{"formula": "surface decomposition of SiF3I* to SiF2I* + F* on the Si termination of TaSi2(10-12)", "xc": "harmonic transition-state theory on optB88-vdW//rev-vdW-DF2", "remark": "the same calculation in rev-vdW-DF2 missed its lab check on barriers; a lower path, on which other bonds change too, may exist", "log₁₀ of the forward rate constant k_f (s⁻¹) at 200 °C": 4.0, "log₁₀ of the forward rate constant k_f (s⁻¹) at 300 °C": 5.4, "log₁₀ of the forward rate constant k_f (s⁻¹) at 400 °C": 6.4, "log10 of the backward rate constant in site⁻¹ s⁻¹ at 300 °C and unit coverages": 0.5, "base-10 logarithm of the reactive sticking coefficient at 300 °C": -7.3}